Simulation summary

formula  system  method  remark  energy of the initial state relative to the neutral passivated site alone and H2O in the gas [eV]  energy of the final state relative to the neutral passivated site alone and H2O in the gas [eV]
near-interface Si dangling bond with three Si back-bonds at HfSiO₄/Si(001)  0.5 Å into the Si from interface 2, the lower (001) face of Si against HfSiO4, total charge 0, reaction: Si-Cl + H2O → Si-OH + HCl  DFT-r2SCAN  one path at one site in one model; not checked against measurements  -0.70  0.68